compound; symmetry; case; method; remark; result
(001) facet of SnF4; -; reaction Sn(TMEDA)* + 4 F* → Sn vacancy + SnF4(TMEDA)(g) (TMEDA = tetramethylethylenediamine) at a top Sn atom (originally bonded to 6 F), 1.65 nm² supercell; rev-vdW-DF2//r2SCAN+rVV10; not checked against measurements; E_des(etch product) 3.06 eV
a shorted capacitor of wurtzite Al0.67Sc0.33N (0001) between Al(111) electrodes; -; 8 cation planes thick, ordered alloy with zigzag chains of the rarer cation, fcc Al strained to fit the film, abrupt single-domain model, with 1/3 H added for each outermost cation at its top interface, at the top electrode; LDA on r2SCAN+rVV10 geometries; "the same calculation in r2SCAN+rVV10 missed its lab check; an electrode reconstructed; includes any change in the interface's bonding"; ΔφBn on switching P from pointing toward the electrode to pointing away from it 0.15 eV
α-cristobalite SiO2 (101) with silanol number αOH = 4.9 nm⁻² (single silanols); -; "surface O atom (bonded to Si, and to Zr of the adsorbate; 0.4 Å below the adsorbate-free surface's top heavy atom) beside the adsorbed product of the step Zr-O-H* + Hf(NMe2)4 → Zr-O-Hf(NMe2)3* + HNMe2 (earlier: ZrCl4 binds at O-H and loses Cl as HCl, then H2O replaces the grafted group's Cl with OH, releasing HCl (three times)), areal coverage of 0.61 per square nanometer"; PBEsol ΔSCF on r2SCAN+rVV10 geometries; "its lab check passed, but had no case like this; the product may have lower forms"; "O 1s core ionization energy (relative to the vacuum level of the surface with no adsorbate, calibrated using one experimental peak) 536.89 eV; ΔBE(O 1s) vs. the substrate peak -1.05 eV"
tetragonal (P42/nmc) Hf0.5Zr0.5O2 with Ca on 6.25% of the cation sites and compensating vacancies on 3.12% of the O sites; -; clamped to the polar phase's (111) plane at 0% biaxial strain, in its own lowest orientation, one quasi-random Hf15Zr15Ca2O62 cell; r2SCAN+rVV10; the tetragonal cell is distorted, and is tetragonal only on average; "average Born effective charge of Ca 2.53 e; average Born effective charge of Hf 5.21 e; average Born effective charge of Zr 5.33 e; average Born effective charge of O -2.63 e"
amorphous HfO2 with 6.7 OH/nm²; -; hexafluoroacetylacetone (enol) adsorbed, surface cell area 1.19 nm²; r2SCAN+rVV10; one patch of a glass that a learned potential made; "shortest O–Hf distance between the molecule and the surface (O in the molecule, Hf in the surface) 2.44 Å; Bader charge of the adsorbate -0.04 e"
tetragonal ZrO2:La,Ta (P42/nmc, 6.25% La and 6.25% Ta relative to all cations); -; film constrained in plane to the (001) net of the polar phase, biaxially strained by 0%, own lowest-energy orientation, alloy modeled by one Zr28La2Ta2O64 SQS; r2SCAN+rVV10; -; "effective CN of O 3.1; d_mean(O), bond length 2.137 Å"
reaction 1/2 [IrCl3]2(g) + 3/14 Si3H8(g) → Ir(s) + 9/14 SiHCl3(g) + 15/14 HCl(g); -; -; RPBE//rev-vdW-DF2; this method missed its lab check, putting depositions too far uphill; "ΔE_rxn (electronic) -3.24 eV; thermodynamic driving force as ΔG of reaction at 200 °C, each gas at 1 bar -3.82 eV; thermodynamic driving force as ΔG of reaction at 300 °C, each gas at 1 bar -3.93 eV; thermodynamic driving force as ΔG of reaction at 400 °C, each gas at 1 bar -4.05 eV"
bare Pnma-NiSi(010) (shortest cell edge along b); -; "surface Ni atom (bonded to 4 Si, and to 2 C of the adsorbate; 0.2 Å above the adsorbate-free surface's top heavy atom) beside intact adsorbed hexafluoroacetylacetone (enol), areal coverage of 0.89 per square nanometer"; r2SCAN on r2SCAN+rVV10 geometries; "the thin slab distorts; the surface is metastable, as it has a lower form"; "initial-state Bader charge of Ni (no core hole) -0.28 e; q_Bader(Ni) with the core hole (hole charge included) 0.03 e"
SiN(CH3)2(ads) on Ti5Si3(0001) with Si/Ti termination; -; -; r2SCAN+rVV10//rev-vdW-DF2; "the same calculation in rev-vdW-DF2 missed its lab check; run without spin, with rev-vdW-DF2's change with spin added; the program warned about an electronic state"; energy of formation from CH4(g), NH3(g), SiH4(g) and H2(g) 0.33 eV
amorphous AlF3; -; ligand transfer F* + AlCl(CH3)2 → CH3* + AlFCl(CH3), which hands CH3 to a top Al atom (originally bonded to 5 F), 1.39 nm² supercell; RPBE//r2SCAN+rVV10; "r2SCAN+rVV10 missed its lab check on barriers; a higher saddle may lie on the way; one site of one small amorphous model; the barrier may be largely the molecule's release from another site"; "intrinsic activation energy (relative to the adsorbed reactant) 1.21 eV; saddle-point energy relative to the separated reactants 0.16 eV; reverse barrier height referenced to the adsorbed products 1.02 eV; overall activation barrier including product desorption (maximum energy increase from any state to a subsequent one) 1.21 eV"
zinc blende indium phosphide; -; gallium incorporated on the phosphorus sublattice (Ga_P), total magnetization (μB): 2 for q = +2, 3 for q = +1; hybrid DFT (HSE06); "one charge is never the lowest (negative U); the same atoms are lower as another defect; the spin is unsure"; "mass-weighted displacement ΔQ between charge states +2 and +1 5.47 amu^½ Å; largest atomic displacement between the +2 and +1 charge states 0.43 Å"
a-ZrO2; -; one Kr atom, solute at rest in its lowest-energy site in one amorphous cell, centred 1.62 Å from the nearest atom of the solute-free host, minimum solute–host separation r(Kr–O) = 2.70 Å; r2SCAN+rVV10; "a learned potential made the glass; bonds of the glass change"; "net Bader charge of the krypton atom 0.00 e; largest atomic displacement u_max (glass atoms only) 1.51 Å; deformation energy of the glass 1.30 eV; host distortion energy retained after the gas is removed 0.16 eV"
gas-phase dissociation MgCl(NHMe) → MgCl + NHMe; -; -; B2GP-PLYP-D3(BJ)//ωB97X-D3(BJ); not checked against measurements; bond dissociation energy at 0 K 3.09 eV
anatase TiO2:Al (2 Al replacing Ti, 1 O vacancy, 8-formula-unit cell); -; lowest arrangement found, (101) film at +2% biaxial strain, space group P-1, the ideal anatase cell's axes, single domain at 0 K and fixed strain; DFT (LDA); "the same calculation in r2SCAN+rVV10 missed its lab check; for one orientation of the dopants"; "cross-plane relative permittivity εr from the D–E chord between ±1 MV/cm 15.8; electric-field-induced polarisation normal to the film plane at 1 MV/cm 1.31 μC cm⁻²; energy stored per unit volume at a through-thickness field of 1 MV/cm 0.65 J/cm³"
gas-phase reaction NbMeF4 → NbF4 + Me; -; -; ωB97M(2)//PBE0-D3(BJ); not checked against measurements; ΔH_diss(298 K) of the bond 233.7 kJ/mol
HfZrO4; Pc; Cu on Hf's site, net spin 3 μB at charge +2 and 4 μB at charge +1, in a metastable form at charge +2; DFT (r2SCAN); "the same atoms are lower as another defect; may be a broken-symmetry spin state; one charge is never the lowest (negative U); the spin is unsure; one charge would lose its carrier to a band; from an extrapolated curve; such values missed their lab check"; "relaxation energy in charge state +2, from the equilibrium geometry of charge state +1 0.38 eV; S (q = +2, from the q = +1 geometry) 8.4"